First-principles data

| Crystal | Case | Method | Remark | Energy relative to the monoclinic film [meV per formula unit] |
|---|---|---|---|---|
| calcium-doped tetragonal ZrO2 (space group P42/nmc) with Ca on 6.25% of its cation sites and compensating vacancies on 3.12% of its O sites | clamped to the polar phase's (001) plane at -2% biaxial strain, in its own lowest orientation, one quasi-random Zr30Ca2O62 cell | HSE06 on r2SCAN+rVV10 geometries | the same calculation in r2SCAN+rVV10 missed its lab check; the monoclinic phase is strongly distorted | -6.3 |
| tetragonal (P42/nmc) ZrO2 with Al on 12.5% of the cation sites and compensating vacancies on 3.12% of the O sites | clamped to the polar phase's (001) plane at +2% biaxial strain, in its own lowest orientation, one quasi-random Zr28Al4O62 cell | HSE06 on r2SCAN+rVV10 geometries | the same calculation in r2SCAN+rVV10 missed its lab check; the tetragonal cell is distorted, and is tetragonal only on average | 48.7 |
| cation-codoped polar orthorhombic Hf0.5Zr0.5O2 containing Al (6.25% of cation sites) and Ta (6.25% of cation sites) | clamped to the polar phase's (001) plane at +2% biaxial strain, in its own lowest orientation, one quasi-random Hf14Zr14Al2Ta2O64 cell | r²SCAN | not checked against measurements | 64.8 |
| Mg-substituted polar orthorhombic ZrO2 with Mg on 6.25% of cation sites and 3.12% of the O sites vacant to compensate it | clamped to the polar phase's (001) plane at -2% biaxial strain, in its own lowest orientation, one quasi-random Zr30Mg2O62 cell | r²SCAN | not checked against measurements | 17.8 |